formula & space group & theory & remark & ZnO–ZnTe mixing energy (P63mc endmembers as reference) [meV atom⁻¹] \\
\hline
Zn3Te2O & Cmc21 & DFT (LDA) & doubtful: it includes the strain energy of another functional's geometry & 106.8 \\